compound, system, theory, remark, hydrostatic strain-induced shift in formation energy for charge state q = 0 at ΔV/V = -1.5% [meV], hydrostatic strain-induced shift in formation energy for charge state q = 0 at ΔV/V = +1.5% [meV], formation enthalpy change of the defect in charge state 0 with -2% equibiaxial strain in the (001) plane [meV], formation enthalpy change of the defect in charge state 0 with +2% equibiaxial strain in the (001) plane [meV], "E_form(ε = -1%) − E_form(ε = 0), uniaxial σ ∥ [100], q = 0, lowest-energy orientation [meV]", "E_form(ε = +1%) − E_form(ε = 0), uniaxial σ ∥ [100], q = 0, lowest-energy orientation [meV]"
zircon-type HfSiO4, "Y–N defect pair (Y_Hf–N_O), global-minimum configuration found for each charge state", HSE, the supercell may bias an open shell's anisotropy; not checked against measurements, 248, -244, 462, -415, 71, -139